Simulation summary

r²SCAN+U+rVV10 run on trigonal Cs3Mn2SnBr9 (P-3m1) finished: net spin moment = 0.00 Bohr magnetons per atom
r²SCAN run on hexagonal La5InSn3 (P6_3/mcm) finished: N(E_F) with SOC = 0.78 per eV per atom
r²SCAN+rVV10 run on triclinic C16H15FO4 (P-1) finished: ΔE_f = -0.30 eV atom⁻¹
r²SCAN+rVV10 run on La8Sb3Te4Se (R-3m) finished: occupied Se 4p band centre relative to E_F = -4.31 eV
r²SCAN run on V5W4Mo (P4/mmm) finished: ΔE_f = -0.09 eV atom⁻¹
r²SCAN+rVV10 run on orthorhombic VOTe (Pmmn) finished: number of 3d electrons per vanadium atom in filled states = 3.3, occupied V 3d band centre relative to E_F = -2.90 eV, number of 2p electrons per oxygen atom in filled states = 4.9, occupied O 2p band centre relative to E_F = -5.88 eV, number of 5s electrons per tellurium atom in filled states = 1.9, occupied Te 5s band centre relative to E_F = -11.48 eV
r²SCAN+U run on monoclinic Ag3FePd3O8 (C2/m) finished: ΔE_f = -0.62 eV atom⁻¹
r²SCAN run on Zr3TiN4 (Pm-3m) finished: electronic density of states at the Fermi level N(E_F) = 0.37 per eV per atom
r²SCAN+rVV10 run on C4H10N4O2 (C2/c) finished: number of 2p electrons per carbon atom in filled states = 3.0, occupied C 2p band center relative to the valence band maximum = -5.52 eV, number of 1s electrons per hydrogen atom in filled states = 0.6, occupied H 1s band center relative to the valence band maximum = -5.49 eV, number of 2p electrons per oxygen atom in filled states = 4.4, occupied O 2p band center relative to the valence band maximum = -3.49 eV
r²SCAN+rVV10 run on tetragonal Sr7Sb3N2 (I4/mmm) finished: interband ε_2 at 3 eV = 6.2, interband ε_2 at 5 eV = 6.9
r²SCAN run on orthorhombic Ba3Ni4Ge4 (Immm) finished: reflectance at 450 nm = 38 %, reflectance at 550 nm = 48 %, reflectance at 633 nm = 53 %, reflectance at 650 nm = 54 %
r²SCAN+rVV10 run on La2PBr2 (P-3m1) finished: occupied Br 4p band centre relative to E_F = -4.67 eV
r²SCAN run on Mg5Pd6P (Cmmm) finished: ΔE_f = -0.64 eV atom⁻¹
r²SCAN run on tetragonal TiTaN2 (P4/mmm) finished: nearest-neighbour bond length d(Ta–N) = 2.15 Å, nearest-neighbour bond length d(Ti–N) = 2.15 Å
r²SCAN run on tetragonal TiTa2Pt (P4_2/mmc) finished: abs. cross section per particle volume (small sphere in water, 400–700 nm) = 11 μm²/μm³, abs. cross section per particle volume (small sphere in water, 700–1350 nm) = 2.8 μm²/μm³
r²SCAN+U run on orthorhombic TlCaCrF6 (Imma) finished: number of 2p electrons per fluorine atom in filled states = 5.7, occupied F 2p band center relative to the valence band maximum = -3.67 eV
r²SCAN run on cubic Rb6O(PO4)Cl (F-43m) finished: m_e* = 0.48 m_e
r²SCAN run on tetragonal YSi3 (I4/mmm) finished: bare Drude plasma energy = 4.25 eV, lowest of the three principal unscreened plasma energies = 3.72 eV, lowest plasmon energy ħω_pl = 16.78 eV, quasi-static Q_LSPR (−ε_1/ε_2) at 633 nm = 0.09, solar absorptance of an opaque sample = 35 %, visible light transmission (VLT) through a 10 nm film = 14 %
r²SCAN+U run on triclinic W2O2(PO4)(P2O7) (P-1) finished: mean atomic volume = 14.4 Å^3/atom
r²SCAN run on tetragonal NiRh2Pt (I-4m2) finished: magnitude of m_s(Ni) with SOC = 0.93 μ_B, magnitude of m_s(Rh) with SOC = 0.36 μ_B, magnitude of m_s(Pt) with SOC = 0.16 μ_B, total spin magnetic moment with spin-orbit coupling = 1.70 μB per formula unit
r²SCAN + SOC run on trigonal Rb3KBe2F8 (P-3m1) finished: r2SCAN E_g w/ SOC = 7.40 eV
r²SCAN run on cubic NbNiRhIn (F-43m) finished: number of 4d electrons per niobium atom in filled states = 4.2, occupied Nb 4d band centre relative to E_F = -2.92 eV, number of 3d electrons per nickel atom in filled states = 8.8, occupied Ni 3d band centre relative to E_F = -2.09 eV, number of 4d electrons per rhodium atom in filled states = 8.3, occupied Rh 4d band centre relative to E_F = -3.11 eV
r²SCAN+rVV10 run on K2NaTaTe4 (I-42m) finished: principal EFG component V_zz at the Te site = 2.73 ×10²¹ V/m², Te quadrupolar asymmetry parameter η_Q = 0.08
r²SCAN run on NbW3 (Fm-3m) finished: elastic modulus c11 = 492 GPa, elastic modulus c12 = 181 GPa, elastic modulus c44 = 110 GPa